{"compound": "PF3(ads) on N-precovered Mo(110) with an N areal density of 4.6 × 10^14 cm⁻²", "system": "1.75 nm² cell", "method": "r2SCAN+rVV10//rev-vdW-DF2", "remark": "the same calculation in rev-vdW-DF2 missed its lab check on clean surfaces; the search may have missed a lower arrangement of the layer; the clean surface's cell may differ in width", "coverage-induced change in adsorption energy from the clean surface (positive if weaker) [eV]": -0.05}
{"compound": "H2 adsorbed on Ru(10-15) precovered with 2.4 (EtCp) per nm²", "system": "1.69 nm² cell", "method": "r2SCAN+rVV10//rev-vdW-DF2", "remark": "the same calculation in rev-vdW-DF2 missed its lab check on clean surfaces; it may split as it lands; the clean surface's cell may differ in width", "coverage-induced change in adsorption energy from the clean surface (positive if weaker) [eV]": 0.38}